Simulation summary

* orthorhombic GeSe, In substituting for Ge (InGe): r²SCAN+rVV10 distance from the In atom to its nearest neighbour, Se (charge 0) 2.73 Å, displacement of the In atom from the lattice site (charge 0) 0.32 Å, distance from the In atom to its nearest neighbour, Se (charge -1) 2.83 Å, displacement of the In atom from the lattice site (charge -1) 0.40 Å